MgHg2Se3 (space group #44) by r²SCAN+SOC → theoretical smallest direct gap 0.418 eV
RbNa2Bi (space group #59), (100) facet, 10.9 Å film by r2SCAN meta-GGA → theoretical smallest direct gap 0.614 eV
Sr5CaO6 (space group #12), (010) facet, 16.1 Å film by DFT (PBEsol) → theoretical smallest direct gap 1.918 eV
MgNb2S4 (space group #58), (100) facet, 11.5 Å film by HSE06 hybrid DFT (remark: doubtful: the run may have ended in a false, metastable or unconverged electronic or spin state) → theoretical smallest direct gap 0.293 eV
half-Heusler ZrPdGe (space group F-43m) by DFT (PBEsol) → theoretical smallest direct gap 1.224 eV
cesium tetrafluoroarsenate(III) (space group #5), (100) facet, 15.2 Å film by HSE06 hybrid DFT → theoretical smallest direct gap 6.330 eV
Li2TeF6 (space group #162), (11-20) facet, 10.1 Å film by HSEsol → theoretical smallest direct gap 6.017 eV
YWN3 (space group Ama2) by HSEsol → theoretical smallest direct gap 2.683 eV
RbK4F5, (110)-oriented film, about 11 Å thick ({321} on the underlying cubic axes), with Na for the outermost K by HSE06 hybrid DFT → theoretical smallest direct gap 6.175 eV
KLi2Sb, (010)-oriented film, about 14 Å thick (on the ordered crystal's own axes) by DFT (PBEsol) → theoretical smallest direct gap 1.022 eV
Na2Li2PbSb2 (space group #166), (10-11) facet, 8.4 Å film by HISS+SOC → theoretical smallest direct gap 0.832 eV
HfAuN (space group R-3m), (11-20) surface, 10.5 Å film by r2SCAN meta-GGA → theoretical smallest direct gap 0.369 eV